Computed values

r2SCAN predicts that MgSn(SO4)2 (space group C2/m) has an electrons per atom (filled shells, O 2p) of 4.9 and a band centre from the valence band top (filled shells, O 2p) of -3.49 eV.
r²SCAN+rVV10 gives AgMg2AlSe4 (space group I-42m) an electrons per atom (filled shells, Ag 4d) of 9.9, a band centre from the valence band top (filled shells, Ag 4d) of -2.58 eV, an electrons per atom (filled shells, Al 3p) of 1.7, an electrons per atom (filled shells, Se 4p) of 5.1 and a band centre from the valence band top (filled shells, Se 4p) of -2.23 eV.
r2SCAN predicts that LaAu3Sb2 (space group P-1) has an electrons per atom (filled shells, La 5d) of 2.1, a band centre from the Fermi level (filled shells, La 5d) of -3.33 eV, an electrons per atom (filled shells, La 4f) of 0.2, a band centre from the Fermi level (filled shells, La 4f) of -2.18 eV, an electrons per atom (filled shells, Au 5d) of 9.7 and a band centre from the Fermi level (filled shells, Au 5d) of -4.97 eV.
r2SCAN predicts that Cs2LiAsO4 (space group Cmc21) has an electrons per atom (filled shells, O 2p) of 5.1 and a band centre from the valence band top (filled shells, O 2p) of -1.46 eV.
r²SCAN+U gives TlPuTeO6 (space group Ima2) an electrons per atom (filled shells, Pu 5f) of 4.6, a band centre from the valence band top (filled shells, Pu 5f) of -1.75 eV, an electrons per atom (filled shells, Te 5s) of 0.7, a band centre from the valence band top (filled shells, Te 5s) of -9.67 eV, an electrons per atom (filled shells, Te 5p) of 1.2 and a band centre from the valence band top (filled shells, Te 5p) of -5.58 eV.
r2SCAN gives V32N3 (space group P2/m) an electrons per atom (filled shells, V 3d) of 3.9, a band centre from the Fermi level (filled shells, V 3d) of -1.41 eV, an electrons per atom (filled shells, N 2p) of 4.1 and a band centre from the Fermi level (filled shells, N 2p) of -6.00 eV.
r2SCAN predicts that CaGa2O4 (space group Pna21) has an electrons per atom (filled shells, Ga 4s) of 0.5, a band centre from the valence band top (filled shells, Ga 4s) of -4.90 eV, an electrons per atom (filled shells, Ga 4p) of 0.8, a band centre from the valence band top (filled shells, Ga 4p) of -2.84 eV, an electrons per atom (filled shells, O 2p) of 5.1 and a band centre from the valence band top (filled shells, O 2p) of -1.62 eV.
r2SCAN predicts that YZrRhCu (space group F-43m) has an electrons per atom (filled shells, Y 4d) of 2.2, a band centre from the Fermi level (filled shells, Y 4d) of -2.57 eV, an electrons per atom (filled shells, Zr 4d) of 3.0, a band centre from the Fermi level (filled shells, Zr 4d) of -2.26 eV, an electrons per atom (filled shells, Rh 4d) of 8.3 and a band centre from the Fermi level (filled shells, Rh 4d) of -2.84 eV.